{"formula": "Sr2PdAgIn4", "sg": "Amm2, orthorhombic", "xc": "r2SCAN meta-GGA", "Sr-4d N(EF) per eV per Sr atom": 0.34, "Pd-4d N(EF) per eV per Pd atom": 0.14, "Ag-4d N(EF) per eV per Ag atom": 0.041, "In-5s N(EF) per eV per In atom": 0.074, "In-5p N(EF) per eV per In atom": 0.41}
{"formula": "BaAgAs2", "sg": "Cmcm, orthorhombic", "xc": "r2SCAN+rVV10", "Ba-5d N(EF) per eV per Ba atom": 0.16, "Ag-4d N(EF) per eV per Ag atom": 0.10, "As-4s N(EF) per eV per As atom": 0.031, "As-4p N(EF) per eV per As atom": 0.45}
{"formula": "LaNiPtZn", "sg": "R3m", "xc": "r2SCAN meta-GGA", "La-5d N(EF) per eV per La atom": 0.52, "La-4f N(EF) per eV per La atom": 0.063, "Ni-3d N(EF) per eV per Ni atom": 0.47, "Pt-5d N(EF) per eV per Pt atom": 0.18, "Zn-3d N(EF) per eV per Zn atom": 0.015}
{"formula": "Hf2AuGa3", "sg": "Cm", "xc": "r2SCAN meta-GGA", "Hf-5d N(EF) per eV per Hf atom": 0.78, "Au-5d N(EF) per eV per Au atom": 0.12, "Ga-4s N(EF) per eV per Ga atom": 0.027, "Ga-4p N(EF) per eV per Ga atom": 0.16}
{"formula": "Sc5Mg2RuRh2", "sg": "P4/mbm", "xc": "r2SCAN meta-GGA", "Sc-3d N(EF) per eV per Sc atom": 0.68, "Ru-4d N(EF) per eV per Ru atom": 0.22, "Rh-4d N(EF) per eV per Rh atom": 0.20}
{"formula": "Ba3CaTe2O9", "sg": "P-3m1, trigonal", "xc": "r2SCAN meta-GGA", "Ba-5d N(EF) per eV per Ba atom": 0.00, "Ca-3d N(EF) per eV per Ca atom": 0.004, "Te-5s N(EF) per eV per Te atom": 0.020, "Te-5p N(EF) per eV per Te atom": 0.007, "O-2p N(EF) per eV per O atom": 0.009}
{"formula": "Cu6FeSnS8", "sg": "F-43m, cubic", "xc": "r2SCAN meta-GGA", "Cu-3d N(EF) per eV per Cu atom": 0.62, "Fe-3d N(EF) per eV per Fe atom": 0.36, "Sn-5s N(EF) per eV per Sn atom": 0.006, "Sn-5p N(EF) per eV per Sn atom": 0.034, "S-3p N(EF) per eV per S atom": 0.56}
{"formula": "Ge2TeSe", "sg": "Pm, monoclinic", "xc": "r2SCAN+rVV10", "Ge-4s N(EF) per eV per Ge atom": 0.001, "Ge-4p N(EF) per eV per Ge atom": 0.003, "Te-5s N(EF) per eV per Te atom": 0.00, "Te-5p N(EF) per eV per Te atom": 0.002, "Se-4p N(EF) per eV per Se atom": 0.001}